An O atom (in Cl3MoO; bonded to Mo) of the adsorbed product of the step O-H* + MoOCl4 → O-MoOCl3* + HCl on silanol-terminated SiO$_2$ (α-cristobalite, (101) face) with 4.9 single ≡Si–OH sites per nm² (coverage 0.61 per nm²) was studied in r²SCAN on r²SCAN+rVV10 geometries (remark: the product may have lower forms; less sure, as electrons probably drifted into a level that the hole pulls down), where its Bader atomic charge q(O) in the core-hole final state, hole charge counted equals -0.45 e and its adsorbate Bader electron gain in the core-hole state (overstates charge transfer) equals 0.26.

An O atom (bonded to 3 Ru of the surface) of the adsorbed product of the step MoO2Cl2 → MoOCl2* + O* on pristine ruthenium (0001) substrate (coverage 0.99 per nm²) was studied in r²SCAN+rVV10 (remark: the product may have lower forms), where its O–Ru bond length to the surface equals 1.98 Å and its Δz above the uppermost heavy atom of the adsorbate-free surface equals 1.2 Å.

An N atom (in C6H16HfN2; bonded to 2 C and Hf) of the adsorbed product of the step O-H* + O-Hf(NEtMe)3* → (O)2Hf(NEtMe)2* + HNEtMe (earlier: Hf(NEtMe)4 binds at O-H and loses NEtMe as HNEtMe) on HfO$_2$(001) (monoclinic, hydroxylated, bridging OH at 7.6 nm⁻²) (coverage 0.95 per nm²) was studied in PBEsol ΔSCF on r²SCAN+rVV10 geometries (remark: its lab check passed, but had no case like this; the product may have lower forms), where its BE(N 1s) relative to E$_{vac}$ of the surface prior to adsorption (single-line experimental calibration) equals 402.81 eV.

Te-substituted Pca2₁ Hf$_{0.5}$Zr$_{0.5}$O$_2$, 12.5% of cation sites (stress-free, one quasi-random Hf14Zr14Te4O64 cell) was studied in DFT (PBEsol) (remark: not checked against measurements), where its cell parameter a equals 5.294 Å, its b-axis length equals 5.065 Å and its c-axis lattice parameter equals 5.073 Å.

The reaction [C5H14NSi]* + HfCl4 → Cl* + [C5H14NSi]HfCl3* at a full inhibitor layer of (dimethylamino)trimethylsilane (bound by SiMe3(NMe2) → SiC5H14N* + ½ H2; 1.8 per nm²) on clean (111) surface of platinum (1.67 nm² cell, gas at 10 Pa) was studied in transition-state theory on rev-vdW-DF2//r²SCAN+rVV10 (remark: not checked against measurements; from a constrained structure, not a true saddle; the top may be a constrained point on the way into the layer; with estimated vibrations), where its Arrhenius parameter E$_a$ for the rate constant from the adsorbed state at 250 °C equals 0.36 eV, its log10 of the rate constant from the adsorbed state in s⁻¹ at 250 °C equals 8.6, its log10 of the reverse rate constant in s⁻¹ at 250 °C equals 6.1 and its log10 of the forward turnover frequency in s⁻¹ at 250 °C, neglecting the reverse reaction equals -1.0.

1/2[1$\bar{1}$0](111) slip in germanium (Fd$\bar{3}$m) (in the shuffle set, under 3% tensile strain along the plane's normal, counting the work against that constant stress) was studied in LDA on r²SCAN geometries (remark: not checked against measurements), where its unstable SFE with out-of-plane relaxation only equals 1171 mJ/m².

A surface Al atom (bonded to 3 O, and to Cl of the adsorbate; 0.4 Å above the adsorbate-free surface's top heavy atom) beside reacted Si2Cl6 (split into Cl5Si2 (on Al and O) and Cl (on Al)) on bare α-Al2O3(0001) (coverage 0.73 per nm²) was studied in PBEsol ΔSCF on r²SCAN+rVV10 geometries (remark: its lab check passed, but had no case like this; other products may be lower), where its Al 2p3/2 core-level shift with respect to the substrate line equals 0.66 eV.

the reaction tmeda* → CH3N(CH2)CH2CH2N(CH3)CH3* + H* on Al/Co-terminated CoAl(110) (tmeda: tetramethylethylenediamine) was studied in harmonic transition-state theory on RPBE//rev-vdW-DF2, where its log₁₀(k_−1/s⁻¹), reverse step, per site with θ = 1 for each reacting adsorbate, T = 300 °C equals 2.6 and its base-10 logarithm of the reactive sticking coefficient at 300 °C equals -14.8.

[Zn(C$_6$H$_4$O$_2$)(H$_2$O)$_4$](aq) ⇌ [Zn(C$_6$H$_4$O$_2$)(OH)(H$_2$O)]⁻(aq) + 2 H$_2$O + H⁺(aq) (ligand, in any protonation state: catecholate) was studied in ωB97M-V/C-PCM//B3LYP-D4 with no outer waters and a literature proton hydration energy (remark: the same calculation in ωB97M-V/SMD missed its lab check), where its pK_a at 25 °C equals 6.7.

Within r²SCAN + Boltzmann transport with a constant relaxation time, LuNiSn$_4$ (Cmmm) (r2SCAN structure, axes a < c < b) (remark: this method missed its lab check on Hall coefficients for a constant mean free path; a component's sign depends on the scattering that is assumed; so anisotropic that a polycrystal's value can lie far from the mean) is found to have a low-field ordinary Hall constant at 295 K for a field applied along the a direction (positive if hole-like) of 10.0 ×10⁻¹⁰ m³/C, an ordinary Hall coefficient R$_0$ at 295 K in a weak field parallel to b (negative for electron-like carriers) of -0.256 ×10⁻¹⁰ m³/C, a normal Hall coefficient at 295 K in a weak magnetic field parallel to c (negative for n-type conduction) of 8.66 ×10⁻¹⁰ m³/C and a low-field ordinary Hall constant at 295 K, averaged over field directions (positive if hole-like) of 6.13 ×10⁻¹⁰ m³/C.

fluorite-type nickel disilicide was studied in DFT (PBEsol) (remark: not checked against measurements), where its squared Drude plasma energy equals 30.6 eV².

strained SiO$_2$ etching by HF$_2$⁻(aq) (ring cluster SiF$_2$O(SiH$_2$O), Si-O bond broken at SiF$_2$-O) (3 further explicit waters, etchant at 1 mol/L, associative path) was studied in DLPNO-CCSD(T)/CBS//B3LYP-D4 plus ωB97M-V/SMD solvation (remark: this method missed its lab check; the change with temperature is unreliable), where its log10 of the Eyring rate constant per bond (s⁻¹) at 80 °C and 1 M etchant equals 6.2.